DFT results

[hybrid DFT (HSE06)] hexagonal indium nitride, O dopant on a N site, charge +1: distance from O to In (the 3 nearest In) = 2.23 Å, stretching force constant between O and In (the 3 nearest In) = 2.7 eV/Å², distance from O to In (the 4th nearest In) = 2.25 Å, stretching force constant between O and In (the 4th nearest In) = 2.4 eV/Å²
[hybrid DFT (HSE06)] zinc-blende indium arsenide, O dopant on an As site, charge +1: distance from O to In (the 3 nearest In) = 2.22 Å, stretching force constant between O and In (the 3 nearest In) = 4.1 eV/Å², distance from O to In (the 4th nearest In) = 3.69 Å, stretching force constant between O and In (the 4th nearest In) = -0.6 eV/Å²